Computed values

Task: estimate the DFT-r2SCAN result for BaCaTi2O6 in Pmm2 (+4.5% uniaxial strain along [010], other dimensions held).
Answer: applied uniaxial stress (σ > 0 for tension) 11.09 GPa

Task: estimate the DFT-PBEsol result for MgCoO2 in Pmc21 (remark: not the ground state).
Answer: density ρ 4.129 g/cm3, nearest-neighbor distance averaged over all atoms 1.947 angstrom, lattice constant a 3.285 angstrom, lattice constant b 5.511 angstrom, lattice constant c 5.121 angstrom and avg. NN distance at the Co site (4 neighbors) 1.952 angstrom

Task: estimate the DFT-PBEsol result for LiNbO3 in C2/m (uniaxially strained by -0.8% along [010]).
Answer: lattice constant a 5.042 angstrom, lattice constant b 9.547 angstrom, lattice constant c 5.049 angstrom, density ρ 4.135 g/cm3, nearest-neighbor distance averaged over all atoms 1.970 angstrom and shortest Li–neighbor distance in the first coordination shell 2.037 angstrom
Experimentally, unstrained LiNbO3 (ilmenite, R3c) has a density of 4.628 g/cm³ (single crystal).

Q: What does DFT-PBEsol give for BaAl2ZrO6 in I-42m?
A: The hole conductivity effective mass (directional harmonic mean) is 0.969 m_0.

Q: What does r2SCAN+rVV10 give for CuO in Cmce (remark: doubtful: it includes the strain energy of another functional's geometry)?
A: The ΔE_f is -0.59 eV atom⁻¹.
In the lab, CuO (monoclinic, C2/c) shows a formation enthalpy of -157.3 kJ/mol.

Q: What does DFT-PBE give for ZrPtSi in Pnma (+2.25% shear, axes [100] and [001])?
A: The nearest-neighbor distance averaged over all atoms is 2.583 angstrom, the shortest Zr–neighbor distance in the first coordination shell is 2.757 angstrom and the longest center-to-vertex distance in the Zr coordination polyhedron is 3.536 angstrom.

Task: estimate the PBE+U result for MnNiF4 in Cmmm (uniaxially strained by -1.6% along [100]).
Answer: volume 12.3 Å3/atom

Q: What does r2SCAN+rVV10 give for SnCd2F6 in Cmmm (remark: doubtful: it includes the strain energy of another functional's geometry)?
A: The energy relative to the I4/mmm ordering is -1.509 meV per atom.

Task: estimate the PBE0@PBE result for PbSi2C3 in Imm2 (+1.6% uniaxial strain along [010]).
Answer: calculated smallest direct gap 2.001 eV

Task: estimate the DFT (LDA) result for ordered Sn0.25Ge0.75 in P-4m2.
Answer: calculated bandgap energy 0.00 eV

Task: estimate the SevenNet-0 (machine-learned potential) result for IrCuAl2 in P3m1.
Answer: volume 14.4 Å3/atom

Task: estimate the r2SCAN+rVV10 result for ordered Sn0.125Si0.375Ge0.5 in P-43m (under biaxial strain of -2.25% in the (111) plane).
Answer: calculated smallest direct gap 0.258 eV

Task: estimate the PET-OMAD-S (machine-learned potential) result for Ba2BiTaO6 in I4/m (+2.4% uniaxial strain along [001]).
Answer: volume 15.7 Å3/atom

Task: estimate the DFT-r2SCAN result for ZrTaGe2 in R-3m (remark: doubtful: it includes the strain energy of another functional's geometry).
Answer: ΔE_f -0.42 eV atom⁻¹

Task: estimate the rVV10 result for GeSc2Te4 in R3m.
Answer: ΔE_f -0.84 eV atom⁻¹

Task: estimate the DFT-PBE result for ZrSi5N8 in I-4 (+1.6% uniaxial strain along [100]).
Answer: lattice constant c 6.634 angstrom, density ρ 3.818 g/cm3, nearest-neighbor distance averaged over all atoms 1.766 angstrom, shortest N–neighbor distance in the first coordination shell 1.709 angstrom, longest center-to-vertex distance in the N coordination polyhedron 1.830 angstrom and mean strain normal to the load axis -1.013 %

Task: estimate the DFT-PBEsol result for TiO2 in P3221.
Answer: CBM effective mass 1.15 m_0
In experiments on TiO2 (anatase, I41/amd), the electron mass is 1 m_e (approximate).

Task: estimate the MACE-MPA-0 (machine-learned potential) result for Co2Cu3 in R-3m (+3% biaxial strain in the (0001) plane, other dimensions held).
Answer: total energy per atom referenced to zero strain 23.85 meV per atom and average of the two in-plane principal stresses (tension taken as positive) 10.13 GPa

Q: What does PET-MAD-S 1.6 (machine-learned potential) give for Ca2AsF in P-3m1?
A: The volume is 23.8 Å3/atom.

Q: What does PET-OMAD-S (machine-learned potential) give for ordered Ge0.5Si0.5O2 in P21212 (under biaxial strain of -1.2% in the (100) plane)?
A: The total energy per atom referenced to zero strain is 4.182 meV per atom and the average of the two in-plane principal stresses (tension taken as positive) is -6.718 GPa.

Task: estimate the PBEsol0 result for high-temperature clinoenstatite (MgSiO3) in C2/c (+2% [001] uniaxial strain, lateral dimensions fixed).
Answer: calculated smallest direct gap 6.951 eV
Experimentally, unstrained MgSiO3 (enstatite, Pbca) has a band gap of 8.8 eV (300 K, normal-incidence specular reflectance).

Q: What does DFT-PBE give for Co2PtPd in Pmmm (spin-paired calculation)?
A: The calculated bandgap energy is 0.00 eV.

Task: estimate the DFT-r2SCAN result for WTaGe2Si2 in P4mm.
Answer: density ρ 10.63 g/cm3, nearest-neighbor distance averaged over all atoms 2.662 angstrom, lattice constant a 3.294 angstrom, lattice constant c 8.152 angstrom and avg. NN distance at the Ta site (10 neighbors) 2.712 angstrom

Task: estimate the HSE06@PBE result for WSeTe in P-6m2 (+1% biaxial strain in the (0001) plane).
Answer: calculated bandgap energy 0.93 eV

Q: What does DFT-PBE give for MnZn in Pm-3m?
A: The magnetic moment is 1.47 μB/atom.

Q: What does DFT-PBE give for Dy2Co3Ga9 in Cmcm?
A: The lattice constant a is 12.74 angstrom, the lattice constant b is 7.390 angstrom and the lattice constant c is 9.427 angstrom.

Task: estimate the DFT-r2SCAN result for MnZn5O6 in Cm (remark: not the ground state).
Answer: magnetic moment 0.42 μB/atom

Task: estimate the PET-OMAD-S (machine-learned potential) result for ordered Hf0.25Ti0.75Si0.5Ge0.5 in Pm (uniaxially strained by -1% along [100]).
Answer: total energy per atom referenced to zero strain 1.169 meV per atom and applied uniaxial stress (σ > 0 for tension) -2.422 GPa

Task: estimate the SevenNet-l3i5 (machine-learned potential) result for Ca2TiTeO6 in C2/m.
Answer: volume 12.8 Å3/atom

Task: estimate the PET-OMat-S (machine-learned potential) result for Mn2Co2N in Cmmm.
Answer: ΔE_f -0.12 eV atom⁻¹

Task: estimate the PET-OMat-S (machine-learned potential) result for ordered MgS0.5Te0.375Se0.125 in P3m1.
Answer: ΔE_f -1.15 eV atom⁻¹

Q: What does RPBE give for matlockite-type BiOI?
A: The calculated bandgap energy is 1.73 eV.
As measured, BiOI (P4/nmm) has a band gap of 1.8 eV (PbFCl type, approximate).